The ligand transfer O* + NbF5 → O-NbF4* + F*, which hands F to a top Al atom (originally bonded to 3 O) on clean surface of amorphous Al2O3 (1.11 nm² slab cell) was studied in r2SCAN+rVV10 (remark: not checked against measurements; a higher saddle may lie on the way; a ligand has nearly transferred in the adsorbed state; one patch of a glass that a learned potential made; other bonds change too), where its E(TS) − E(adsorbed state) equals 0.50 eV and its overall barrier (largest rise from any state to a later one) equals 0.50 eV. Within ωB97M-V//r2SCAN+rVV10 with a CCSD(T) cluster correction, the etch step (*O)2Si(OH)2 + H2O(g) → (*O)Si(OH)3 + *OH (H2O breaking the Si-O back bond) on hydroxylated (0001) surface of α-quartz SiO2 with 9.7 geminal silanol groups nm⁻² (1.44 nm² slab cell) (remark: r2SCAN+rVV10 missed its lab check on barriers) is found to have an E(TS) − E(adsorbed state) of 2.01 eV, a relative energy of the transition state, with the separated reactants as zero of 1.57 eV and a reverse barrier of 1.25 eV. The etch step (*Si)2(*SiH)SiH + NH3(g) → (*Si)(*SiH)SiH(NH2) + *SiH (NH3 breaking the Si-Si back bond) on Si(100) 2×1 with both atoms of every dimer bearing one H (1.18 nm² slab cell) was studied in ωB97M-V//r2SCAN+rVV10 with a CCSD(T) cluster correction (remark: r2SCAN+rVV10 missed its lab check on barriers; a higher saddle may lie on the way), where its E(TS) − E(adsorbed state) equals 1.70 eV, its relative energy of the transition state, with the separated reactants as zero equals 1.42 eV, its reverse barrier equals 1.10 eV and its overall barrier (largest rise from any state to a later one) equals 1.70 eV. The etch step (*Ge)(*GeH)(*Si)Si(OH) + H2O(g) → (*GeH)(*Si)Si(OH)2 + *GeH (H2O breaking the Si-Ge back bond) on Si0.5Ge0.5(100), with OH on each dimer's Si and H on its Ge, on alternate sides of the row (at the Si that starts bonded to O at 1.66, Si at 2.36, Ge at 2.39 and Ge at 2.47 Å, whose 2.39 Å bond breaks, 1.22 nm² cell) was studied in r2SCAN+rVV10 (remark: this method missed its lab check on barriers; one random arrangement of the alloy), where its E_act (adsorbed reactants → TS) equals 1.54 eV, its transition-state energy minus the sum of the isolated reactant energies equals 0.84 eV and its reverse barrier equals 1.18 eV. The reaction TiBr4 → TiBr3* + Br* on clean Cu(111) (in-plane cell area 0.88 nm²) was studied in r2SCAN+rVV10 (remark: this method missed its lab check on barriers; a lower path may exist; a structure isn't fully relaxed), where its surface reaction barrier starting from the adsorbed state equals 0.13 eV and its transition-state level, with the zero of energy at the separated reactants equals -1.84 eV. Within RPBE//r2SCAN+rVV10, the etch step *WO2 + *O → WO3(g) (the W is an adatom, and takes O from the terrace) on W(110) with a terrace O coverage of 0.9 nm⁻² (1.13 nm² slab cell) (remark: not checked against measurements; a higher saddle may lie on the way) is found to have an activation energy of 1.24 eV, an activation energy of the reverse reaction, measured from the adsorbed products of 0.19 eV and a highest overall barrier between any state and a later state, with the desorption step counted of 5.28 eV. Within rev-vdW-DF2//r2SCAN+rVV10, the reaction [C5H4N]* + Ru(dmbd)(CO)3 → [C5H4N]Ru(dmbd)(CO)2* + CO (Ru(dmbd)(CO)3 = tricarbonyl(2,3-dimethylbutadiene)ruthenium) at a full inhibitor layer of pyridine (bound by pyridine → C5H4N* + ½ H2; 4.5 per nm²) on clean TiN (100) facet (in-plane cell area 1.78 nm²) (remark: not checked against measurements; a structure isn't fully relaxed; from a constrained structure, not a true saddle; its electronic state is in doubt) is found to have a surface reaction barrier starting from the adsorbed state of 6.31 eV. Within ωB97M-V//r2SCAN+rVV10, the reaction CH3(g) + H* → CH4(g) (abstraction by a radical) at a surface Al atom on H-terminated AlN(0001) (H on 3 of every 4 surface atoms, 1.00 nm² slab cell) (remark: r2SCAN+rVV10 missed its lab check on barriers) is found to have a barrier height referenced to the adsorbed state of 0.58 eV, a ΔE‡ measured from the infinitely separated reactants of -0.48 eV, a reverse reaction barrier relative to the adsorbed product state of 0.97 eV and an energetic span δE, max(E_j − E_i) with state j after state i, desorption included of 0.60 eV. Within RPBE//r2SCAN+rVV10, the reaction O-MoF5* + H2O → O-MoF4(OH)* + HF (co-reactant's ligand exchange; following O-H* + MoF6 → O-MoF5* + HF; the grafted Mo is bonded to two O of the surface) on hydroxylated monoclinic HfO2(-111), with 2.3 terminal OH and 2.3 bridging OH per nm² (1.31 nm² cell) (remark: r2SCAN+rVV10 missed its lab check on barriers; a higher saddle may lie on the way; the barrier may be largely the molecule's release from another site; the reference surface relaxed to a lower form) is found to have a barrier height referenced to the adsorbed state of 1.80 eV, a ΔE‡ measured from the infinitely separated reactants of 0.97 eV and a reverse reaction barrier relative to the adsorbed product state of 1.03 eV. The reaction N-H* + SiMe3(NEt2) → N-SiMe3* + HNEt2 (SiMe3(NEt2) = (diethylamino)trimethylsilane) on amorphous Si3N4 with 4.3 NH2 and 4.3 NH per 100 Å² of surface (in-plane cell area 1.16 nm²) was studied in HSE06-D3(BJ)//r2SCAN+rVV10 (remark: r2SCAN+rVV10 missed its lab check on barriers; its edge-sharing tetrahedra may be unusually reactive; one patch of a glass that a learned potential made; the slab has a lower form), where its surface reaction barrier starting from the adsorbed state equals 1.47 eV and its transition-state level, with the zero of energy at the separated reactants equals 0.59 eV.